DFT results

HISS gives V_N near the Si3N4/Al0.25Ga0.75N interface on the polar faces of Al0.25Ga0.75N (site in Al0.25Ga0.75N, distance to interface 1 = 3.9 Å, Al0.25Ga0.75N(0001) metal face next to Si3N4) (remark: one site in one model; shallow levels aren't counted) a stable charge with the Fermi level at the VBM of Al0.25Ga0.75N of 3 e and a stable charge with the Fermi level at the CBM of Al0.25Ga0.75N of -1 e.